Simulation summary

Task: estimate the PBE0-D3(BJ)//ωB97X-D3(BJ) result for the gas-phase dissociative electron attachment e⁻ + MnCp(CO)(SMe2) → Mn(CO)(SMe2) + Cp⁻ (remark: not checked against measurements).
Answer: E_th (thermochemical, 0 K) 1.80 eV

Q: What does r2SCAN-D4//ωB97X-D3(BJ) give for the gas-phase dissociative ionization e⁻ + Sn(tBu)(NMe2)3 → Sn(tBu)(NMe2)2 + NMe2⁺ (rearranged) + 2 e⁻ (remark: not checked against measurements)?
A: The E_th (thermochemical, 0 K) is 8.01 eV.

Q: What does CCSD(T)//ωB97X-D3(BJ) give for the gas-phase dissociative ionization e⁻ + HfCpBr2 → HfBr2 + Cp⁺ + 2 e⁻ (remark: not checked against measurements)?
A: The E_th (thermochemical, 0 K) is 13.09 eV.

Q: What does CCSD(T)//ωB97X-D3(BJ) give for the gas-phase ion-pair formation e⁻ + GaMe2(nBu) → GaMe2⁺ + nBu⁻ + e⁻ (remark: not checked against measurements)?
A: The E_th (thermochemical, 0 K) is 9.09 eV.

Q: What does CCSD(T)//ωB97X-D3(BJ) give for the gas-phase dissociative ionization e⁻ + YCl2(OSiMe3) → YCl2 + OSiMe3⁺ (rearranged) + 2 e⁻ (remark: not checked against measurements)?
A: The E_th (thermochemical, 0 K) is 11.96 eV.

Task: estimate the B2GP-PLYP-D3(BJ)//ωB97X-D3(BJ) result for the gas-phase dissociative electron attachment e⁻ + Pd(OH)(hfac) → Pd(hfac) + OH⁻ (hfac: hexafluoroacetylacetonato) (remark: not checked against measurements).
Answer: E_th (thermochemical, 0 K) 0.57 eV

Q: What does r2SCAN-D4//ωB97X-D3(BJ) give for the gas-phase dissociative ionization e⁻ + ScCl3(PMe3) → ScCl3 + PMe3⁺ + 2 e⁻ (remark: not checked against measurements)?
A: The E_th (thermochemical, 0 K) is 9.11 eV.

Task: estimate the r2SCAN-D4//ωB97X-D3(BJ) result for the gas-phase dissociative ionization e⁻ + WOCl4(thf) → WCl4(thf) + O⁺ + 2 e⁻ (thf: tetrahydrofuran) (remark: not checked against measurements).
Answer: E_th (thermochemical, 0 K) 19.94 eV